Formula, Case, Functional, Remark, Result
"aqueous cleavage of the Si-O bond of Si-OH at a corner of the cage Si4O6, whose other corners bear H (a cluster model of SiO2) by F⁻", "associative attack at 1 molar etchant, with 3 more water molecules included explicitly", r2SCAN-D4/SMD//B3LYP-D4, this method missed its lab check, "ΔG(INT) vs. separated reactants (adduct, 25 °C) -4.8 kJ mol⁻¹; ΔG(TS2, Si–O cleavage + H transfer) vs. separated reactants at 25 °C 100.3 kJ mol⁻¹; ΔGPC relative to isolated reactants (T = 25 °C) 97.1 kJ mol⁻¹"
aqueous cleavage of the Si-Cl bond of Si(SiH3)3-Cl (a cluster model of silicon after a halogen's etch) by HO2⁻ (keeping its O-O bond), "associative attack at 1 molar etchant, with 3 more water molecules included explicitly", ωB97M-V/SMD//B3LYP-D4, this method missed its lab check, "ΔG(INT) vs. separated reactants (adduct, 25 °C) -61.6 kJ mol⁻¹"